1. CaGeO₃ perovskite (Pnma), H interstitial defect (Hᵢ): DD-RSH-CAM E(+/0) - E_VBM 5.15 eV, donor ionization energy (+/0) 0.02 eV
2. YScO₄ (Cm), Sc vacancy (V_Sc): r²SCAN with HSE06 band edges (remark: further charges may be stable) E(2-/3-) - E_VBM 2.21 eV, E_CBM - E(2-/3-) 3.24 eV
3. hexagonal La₂O₃, La vacancy (V_La): HSE06 hybrid DFT (remark: the host may rearrange around v_La(0); the host may rearrange around v_La(-1)) acceptor ionization energy (0/-) 1.08 eV, E_CBM - E(0/-) 4.23 eV
4. Mg2NF (I41/amd), interstitial Mg: r²SCAN with HSE06 band edges (remark: further charges may be stable) E(2+/0) - E_VBM 3.32 eV, E_CBM - E(2+/0) 0.28 eV
5. SrTe₂F₁₀ (C2/c), interstitial F (Fᵢ): DD-RSH-CAM (remark: further charges may be stable) E(+/-) - E_VBM 4.05 eV, E_CBM - E(+/-) 5.01 eV
6. ordered Hg₀.₇₅Cd₀.₂₅S (I-42m), H interstitial defect (Hᵢ): DD-RSH-CAM E(+/0) - E_VBM 0.99 eV, donor ionization energy (+/0) 0.00 eV
7. brannerite-type V₂MgO₆ (C2/m), Mo atom occupying a vanadium lattice site (Mo_V): HSE06 hybrid DFT E(+/0) - E_VBM 3.29 eV, donor ionization energy (+/0) 0.86 eV
8. pseudowollastonite (CaSiO₃) (C2/c), P atom occupying a Si lattice site (P_Si), frac. coords [0.21, 0.46, 0.12], Wyckoff symbol 8f: HSE06 hybrid DFT E(+/-) - E_VBM 4.86 eV, E_CBM - E(+/-) 1.68 eV